Pb4SSeTe2 (space group P4mm, tetragonal) by PET-OMAD-S (machine-learned potential) -> E − E(P4/mmm ordering) -19.65 meV per atom
V6MnCo (space group Amm2, orthorhombic) by HSE06 (remark: doubtful: it includes the strain energy of another functional's geometry) -> E − E(P4/mmm ordering) 3.382 meV per atom